| formula | symmetry | functional | result |
|---|---|---|---|
| Sr<sub>2</sub>BiNiO<sub>6</sub> | P2<sub>1</sub>/c, #14 | r2SCAN+U | average volume per atom 13 A^3/atom |
| C<sub>12</sub>H<sub>12</sub>F<sub>6</sub>N<sub>2</sub>O<sub>4</sub>Si | P2<sub>1</sub>/c, #14 | r2SCAN+rVV10 shifted to the HSE06 gap | long-wavelength limit of the optical refractive index n<sub>∞</sub> 1.66; high-frequency dielectric constant 2.76; 589 nm refractive index 1.69; long-wavelength refractive-index anisotropy 0.172; birefringence Δn at 589 nm 0.182; V<sub>d</sub> 28 |